Calculated properties

Antisite O on the N site in a-Al42.86O42.86N14.29 was studied in HSE06 (remark: this method missed its lab check in oxides; a learned potential made the glass; only 3 of 6 sites gave a value), where its standard deviation over sites of the vertical charge transition level above the VBM, charge 0 to +1 equals 0.42 eV.

Within HSE06, interstitial C in a-O60Y40 (remark: this method missed its lab check; a learned potential made the glass) is found to have a standard deviation over sites of the vertical charge transition level above the VBM, charge +3 to +4 of 0.63 eV, a standard deviation over sites of the vertical charge transition level above the VBM, charge +3 to +2 of 0.92 eV, a standard deviation over sites of the vertical charge transition level above the VBM, charge +2 to +1 of 0.29 eV, a standard deviation over sites of the vertical charge transition level above the VBM, charge +1 to +2 of 0.46 eV, a standard deviation over sites of the vertical charge transition level above the VBM, charge 0 to +1 of 0.32 eV and a standard deviation over sites of the vertical charge transition level above the VBM, charge 0 to -1 of 0.33 eV.

Within HSE06, rhenium incorporated on the indium site (ReIn) in a-InGaZnO₄ (remark: this method missed its lab check; a learned potential made the glass) is found to have a standard deviation over sites of the vertical charge transition level above the VBM, charge +2 to +3 of 0.31 eV and a standard deviation over sites of the vertical charge transition level above the VBM, charge +1 to +2 of 0.26 eV.

As on the Al site in a-O62.5Al25Hf12.5 was studied in HSE06 (remark: this method missed its lab check; a learned potential made the glass), where its standard deviation over sites of the vertical charge transition level above the VBM, charge +2 to +1 equals 0.33 eV, its standard deviation over sites of the vertical charge transition level above the VBM, charge +1 to +2 equals 0.45 eV, its standard deviation over sites of the vertical charge transition level above the VBM, charge +1 to 0 equals 0.41 eV, its standard deviation over sites of the vertical charge transition level above the VBM, charge 0 to +1 equals 0.06 eV and its standard deviation over sites of the vertical charge transition level above the VBM, charge -1 to 0 equals 0.24 eV.

H on the O site in a-O63.64Zr18.18Al18.18 was studied in HSE06 (remark: this method missed its lab check; a learned potential made the glass; only 3 of 6 sites gave a value), where its standard deviation over sites of the vertical charge transition level above the VBM, charge 0 to +1 equals 0.14 eV.

Within HSE06, S on the O site in a-O60Sr20Ti20 (remark: this method missed its lab check; a learned potential made the glass; often inside a band) is found to have a standard deviation over sites of the vertical charge transition level above the VBM, charge +1 to +2 of 0.44 eV.

Within HSE06, Cr on the Si site in a-O66.67Hf16.67Si16.67 (remark: this method missed its lab check; a learned potential made the glass; often inside a band) is found to have a standard deviation over sites of the vertical charge transition level above the VBM, charge 0 to +1 of 0.20 eV and a standard deviation over sites of the vertical charge transition level above the VBM, charge -1 to -2 of 0.38 eV.

Within HSE06, Ru on the Hf site in a-O45.45Hf18.18Si18.18N18.18 (remark: this method missed its lab check in oxides; a learned potential made the glass) is found to have a standard deviation over sites of the vertical charge transition level above the VBM, charge +1 to 0 of 0.30 eV, a standard deviation over sites of the vertical charge transition level above the VBM, charge 0 to -1 of 0.41 eV, a standard deviation over sites of the vertical charge transition level above the VBM, charge -1 to 0 of 0.31 eV, a standard deviation over sites of the vertical charge transition level above the VBM, charge -1 to -2 of 0.21 eV and a standard deviation over sites of the vertical charge transition level above the VBM, charge -2 to -1 of 0.50 eV.

N on O's site in amorphous Ga2O3 was studied in HSE06 (remark: this method missed its lab check; a learned potential made the glass), where its standard deviation over sites of the vertical charge transition level above the VBM, charge 0 to -1 equals 0.23 eV.

Within HSE06, Bi on the Hf site in a-O66.67Hf33.33 (remark: this method missed its lab check; a learned potential made the glass) is found to have a standard deviation over sites of the vertical charge transition level above the VBM, charge +1 to 0 of 0.09 eV, a standard deviation over sites of the vertical charge transition level above the VBM, charge 0 to +1 of 0.25 eV, a standard deviation over sites of the vertical charge transition level above the VBM, charge 0 to -1 of 0.18 eV, a standard deviation over sites of the vertical charge transition level above the VBM, charge -1 to 0 of 0.11 eV and a standard deviation over sites of the vertical charge transition level above the VBM, charge -2 to -1 of 0.48 eV.

Within HSE06, Sc on Al's site in amorphous Al2O3 (remark: this method missed its lab check; a learned potential made the glass; only 2 of 6 sites gave a value) is found to have a standard deviation over sites of the vertical charge transition level above the VBM, charge +1 to 0 of 0.63 eV.

Rh on Si's site in amorphous SiO2 was studied in HSE06 (remark: this method missed its lab check; a learned potential made the glass; HSE06 spreads holes too much in silica), where its standard deviation over sites of the vertical charge transition level above the VBM, charge +1 to 0 equals 0.47 eV, its standard deviation over sites of the vertical charge transition level above the VBM, charge 0 to +1 equals 0.24 eV, its standard deviation over sites of the vertical charge transition level above the VBM, charge 0 to -1 equals 0.34 eV, its standard deviation over sites of the vertical charge transition level above the VBM, charge -1 to 0 equals 0.17 eV, its standard deviation over sites of the vertical charge transition level above the VBM, charge -1 to -2 equals 0.23 eV and its standard deviation over sites of the vertical charge transition level above the VBM, charge -2 to -1 equals 0.41 eV.

Os on the Ti site in a-O66.67Ti33.33 was studied in HSE06 (remark: this method missed its lab check; a learned potential made the glass), where its standard deviation over sites of the vertical charge transition level above the VBM, charge -2 to -1 equals 0.15 eV.

Within HSE06, Ta on the Si site in a-O45.45Si36.36N18.18 (remark: this method missed its lab check in oxides; a learned potential made the glass; HSE06 spreads holes too much in silica; often inside a band) is found to have a standard deviation over sites of the vertical charge transition level above the VBM, charge 0 to -1 of 0.15 eV.

Yb on the La site in a-O60La40 was studied in HSE06 (remark: this method missed its lab check; a learned potential made the glass), where its standard deviation over sites of the vertical charge transition level above the VBM, charge +1 to 0 equals 0.46 eV and its standard deviation over sites of the vertical charge transition level above the VBM, charge -1 to 0 equals 0.32 eV.

Within HSE06, Nb on the Al site in a-O57.14Al28.57Mg14.29 (remark: this method missed its lab check; a learned potential made the glass) is found to have a standard deviation over sites of the vertical charge transition level above the VBM, charge +2 to +1 of 0.21 eV, a standard deviation over sites of the vertical charge transition level above the VBM, charge +1 to +2 of 0.15 eV, a standard deviation over sites of the vertical charge transition level above the VBM, charge 0 to +1 of 0.61 eV and a standard deviation over sites of the vertical charge transition level above the VBM, charge -1 to 0 of 0.46 eV.